Simulation summary

MACE-MPA-0 (machine-learned potential) gives V4CN3 (P3m1) (-2.25% uniaxial strain along [11-20]) (remark: doubtful: it relaxed to a cell whose proportions differ from the given one's by over 8%) an energy relative to the unstrained structure of 1.043 meV/atom and a σ (uniaxial, tension positive) of -1.462 GPa.